r2SCAN predicts that ScNi₄Pt in Cmmm, #65 (remark: doubtful: the cell and its end members may not have kept one structure) has a mixing energy relative to ScNi₅ and ScPt₅ in the P6/mmm structure of -58.22 meV per atom.
PBEsol predicts that ScNi₂Pt₃ in Cmmm, #65 (remark: doubtful: the cell and its end members may not have kept one structure) has a mixing energy relative to ScNi₅ and ScPt₅ in the P6/mmm structure of -108.1 meV per atom.